DFT results

HSE06 ΔSCF on r²SCAN geometries predicts that interstitial H in rutile SnO2 (space group P42/mnm) (charge +1, atom: Sn with 6 O at 2.02 to 2.21 Å, 2.6 Å from the defect) (remark: such values missed their lab check, which had only other elements) has a Sn 3d BE shift vs. pristine crystal of 0.63 eV.